Computed values

With PBEsol, we obtain for the (001) surface of ErSnGe in Cmcm (4.0 Å film) a mean distance to the closest neighbouring atom of 2.802 angstrom, a z_max − z_min of the slab's atomic positions of 2.420 angstrom and a closest atom–atom distance of 2.596 angstrom. Calculations on a (100) film of Ti2C (about 10 Å thick, with Ta for the outermost Ti) with LDA yield a density of electronic states g(E) within roughly 0.2 eV on either side of the Fermi level of 0.796 states/eV per atom. With r2SCAN, we obtain for monoclinic Mg-Ag-In-Hg compound Mg4Ag6InHg in #10 an average bond length from Ag to its 14 closest atoms of 3.073 angstrom. Calculations on the (100) surface of tetragonal barium copper antimonide (BaCu2Sb2) in #129 (d_slab = 6.9 Å) with HSE06 yield a calculated bandgap of 0.00 eV.